| Compound | Case | Functional | Remark | Result |
|---|---|---|---|---|
| polar orthorhombic (Pca21) ZrO2 with Y on 6.25% of the cation sites and W on 3.12% of the cation sites | stress-free, one quasi-random Zr29Y2WO64 cell, lowest unconstrained path found for polarization reversal in 32 formula units | r2SCAN+rVV10 | - | volume per cation site (TS) 34.38 Å^3; calculated VBM–CBM gap (at the transition state) 3.4 eV |
| zinc blende polymorph of Al0.75Sc0.25N with an anion-site As fraction of 8.33% | stress-free, one quasi-random Al36Sc12N44As4 cell | r2SCAN+rVV10 | - | cell volume normalized per cation site 23.99 Å^3 |
| polar orthorhombic HfO2 (space group Pca2_1) with 6.25% of the cations replaced by Sr and 6.25% by Mo | stress-free, one quasi-random Hf28Sr2Mo2O64 cell, uniform polarization reversal through the tetragonal structure | r2SCAN+rVV10 | - | volume per cation site (TS) 34.05 Å^3; calculated VBM–CBM gap (at the transition state) 2.5 eV |
| antipolar Pbca phase of ZrO2 | clamped to the polar phase's (101) plane at 0% biaxial strain, in its own lowest orientation | r2SCAN+rVV10 | - | cell volume normalized per cation site 33.77 Å^3; mean biaxial stress (tension positive) 1.2 GPa |
| HfO2 + 6.25 at.% Sc (cation basis), orthorhombic Pbca, antipolar, with 1.56% of O sites empty to balance the dopant charge | clamped to the polar phase's (111) plane at 0% biaxial strain, in its own lowest orientation, one quasi-random Hf30Sc2O63 cell | r2SCAN+rVV10 | - | cell volume normalized per cation site 33.05 Å^3; mean biaxial stress (tension positive) 1.4 GPa |
| rock salt GaN with Zn on 6.25% of the cation sites and W on 2.08% of the cation sites | stress-free, one quasi-random Ga44Zn3WN48 cell | r2SCAN+rVV10 | - | cell volume normalized per cation site 18.84 Å^3 |
| P42/nmc tetragonal HfO2 containing 6.25% lanthanum and 6.25% vanadium on the metal sites | stress-free, one quasi-random Hf28La2V2O64 cell | r2SCAN+rVV10 | the tetragonal cell is distorted, and is tetragonal only on average | cell volume normalized per cation site 33.75 Å^3 |
| Li and Ta co-doped wurtzite GaN (4.17% and 4.17% of cation sites, respectively) | stress-free, one quasi-random Ga44Li2Ta2N48 cell, uniform polarization reversal through the layered hexagonal structure | r2SCAN+rVV10 | - | volume per cation site (TS) 22.32 Å^3; c/a (TS) 1.419; calculated VBM–CBM gap (at the transition state) 1.7 eV |
| charge-compensated Pr-doped tetragonal Hf0.5Zr0.5O2 (P42/nmc) with Pr on 12.5% of cation sites and vacancies on 3.12% of O sites | stress-free, one quasi-random Hf14Zr14Pr4O62 cell | r2SCAN+rVV10 | the tetragonal cell is distorted, and is tetragonal only on average | cell volume normalized per cation site 34.20 Å^3 |
| vacancy-compensated La-doped ZnO in the layered hexagonal phase, kept flat, with 4.17% La and 2.08% vacancies per cation site | stress-free, one quasi-random Zn45La2O48 cell | r2SCAN+rVV10 | - | cell volume normalized per cation site 22.83 Å^3; c/a lattice parameter ratio 1.303 |
| polar orthorhombic (Pca21) ZrO2 with Er on 6.25% of the cation sites and compensating vacancies on 1.56% of the O sites | (001) film at -2% biaxial strain, one quasi-random Zr30Er2O63 cell, uniform polarization reversal with oxygen crossing the cation planes, through Pbcm | r2SCAN+rVV10 | 4f levels left out | volume per cation site (TS) 32.99 Å^3; calculated VBM–CBM gap (at the transition state) 3.3 eV |
| antipolar Pbca phase of Hf0.5Zr0.5O2 | clamped to the polar phase's (101) plane at +3% biaxial strain, in its own lowest orientation, one quasi-random Hf16Zr16O64 cell | r2SCAN+rVV10 | - | cell volume normalized per cation site 34.06 Å^3; mean biaxial stress (tension positive) 6.9 GPa |
| antipolar orthorhombic (Pbca) HfO2 with La on 6.25% of the cation sites and Nb on 6.25% of the cation sites | clamped to the polar phase's (001) plane at +2% biaxial strain, in its own lowest orientation, one quasi-random Hf28La2Nb2O64 cell | r2SCAN+rVV10 | - | cell volume normalized per cation site 34.23 Å^3; mean biaxial stress (tension positive) 7.8 GPa |
| HfO2 (polar orthorhombic Pca2₁) doped with Sc on 12.5% of the cation sublattice and charge-balanced by vacancies on 3.12% of O sites | (001) film at +2% biaxial strain, one quasi-random Hf28Sc4O62 cell, uniform polarization reversal with the polar and spacer layers swapping roles | r2SCAN+rVV10 | - | volume per cation site (TS) 34.17 Å^3; calculated VBM–CBM gap (at the transition state) 3.6 eV |
| polar orthorhombic (Pca21) ZrO2 with S on 6.25% of the anion sites | stress-free, Zr32O60S4 cell, uniform polarization reversal with oxygen crossing the cation planes, through Pbcm | r2SCAN+rVV10 | - | volume per cation site (TS) 34.52 Å^3; calculated VBM–CBM gap (at the transition state) 2.8 eV |
| tin-doped rocksalt ZnO, dopant site fraction 2.08%, compensating cation-vacancy site fraction 2.08% | stress-free, one quasi-random Zn46SnO48 cell | r2SCAN+rVV10 | - | cell volume normalized per cation site 19.34 Å^3 |
| polar Pca2₁ phase of HfO2 doped with N on 3.12% of anion sites and compensated by vacancies on 1.56% of O sites | (001) film at 0% biaxial strain, Hf32O61N2 cell, uniform polarization reversal through the tetragonal structure | r2SCAN+rVV10 | - | volume per cation site (TS) 33.18 Å^3; calculated VBM–CBM gap (at the transition state) 4.1 eV |
| polar orthorhombic (Pca21) ZrO2 with Sr on 6.25% of the cation sites and W on 6.25% of the cation sites | stress-free, one quasi-random Zr28Sr2W2O64 cell | r2SCAN+rVV10 | - | cell volume normalized per cation site 34.39 Å^3; mean polar displacement of the anions from their fluorite sites 0.275 angstrom |
| polar orthorhombic (Pca21) HfO2 with Er on 6.25% of the cation sites and compensating vacancies on 1.56% of the O sites | (001) film at 0% biaxial strain, one quasi-random Hf30Er2O63 cell, uniform polarization reversal with oxygen crossing the cation planes, through Pbcm | r2SCAN+rVV10 | 4f levels left out | volume per cation site (TS) 32.75 Å^3; calculated VBM–CBM gap (at the transition state) 3.8 eV |
| HfO2 + 12.5 at.% La (cation basis), orthorhombic Pbca, antipolar, with 3.12% of O sites empty to balance the dopant charge | clamped to the polar phase's (001) plane at -2% biaxial strain, in its own lowest orientation, one quasi-random Hf28La4O62 cell | r2SCAN+rVV10 | - | cell volume normalized per cation site 34.13 Å^3; mean biaxial stress (tension positive) -1.3 GPa |
| charge-compensated K-doped tetragonal ZrO2 (P42/nmc) with K on 6.25% of cation sites and vacancies on 4.69% of O sites | stress-free, one quasi-random Zr30K2O61 cell | r2SCAN+rVV10 | the tetragonal cell is distorted, and is tetragonal only on average; nearer to cubic than to tetragonal | cell volume normalized per cation site 33.98 Å^3 |
| HfO2 (polar orthorhombic Pca2₁) doped with Sr on 6.25% of the cation sublattice and charge-balanced by vacancies on 3.12% of O sites | clamped to the polar phase's (001) plane at -2% biaxial strain, in its own lowest orientation, one quasi-random Hf30Sr2O62 cell | r2SCAN+rVV10 | - | cell volume normalized per cation site 33.48 Å^3; mean biaxial stress (tension positive) -1.3 GPa |
| wurtzite AlN with Mg on 25% of the cation sites and V on 12.5% of the cation sites | stress-free, one quasi-random Al30Mg12V6N48 cell, uniform polarization reversal through the layered hexagonal structure | r2SCAN+rVV10 | - | volume per cation site (TS) 20.86 Å^3; c/a (TS) 1.329; calculated VBM–CBM gap (at the transition state) 0.8 eV |
| Hf0.5Zr0.5O2 (polar orthorhombic Pca2₁) doped with Tb on 12.5% of the cation sublattice and charge-balanced by vacancies on 3.12% of O sites | stress-free, one quasi-random Hf14Zr14Tb4O62 cell, uniform polarization reversal with oxygen crossing the cation planes, through Pbcm | r2SCAN+rVV10 | 4f levels left out | volume per cation site (TS) 33.80 Å^3; calculated VBM–CBM gap (at the transition state) 3.7 eV |
| zinc blende ZnS with Cd on 33.3% of the cation sites | stress-free, one quasi-random Zn32Cd16S48 cell | r2SCAN+rVV10 | - | cell volume normalized per cation site 42.16 Å^3 |
| HfO2 (polar orthorhombic Pca2₁) doped with Tb on 18.8% of the cation sublattice and charge-balanced by vacancies on 4.69% of O sites | stress-free, one quasi-random Hf26Tb6O61 cell | r2SCAN+rVV10 | the polar phase is strongly distorted | cell volume normalized per cation site 34.17 Å^3; mean polar displacement of the anions from their fluorite sites 0.147 angstrom |
| polar orthorhombic (Pca21) HfO2 with La on 6.25% of the cation sites and Ta on 6.25% of the cation sites | (001) film at 0% biaxial strain, one quasi-random Hf28La2Ta2O64 cell, uniform polarization reversal with the polar and spacer layers swapping roles | r2SCAN+rVV10 | - | volume per cation site (TS) 33.76 Å^3; calculated VBM–CBM gap (at the transition state) 4.4 eV |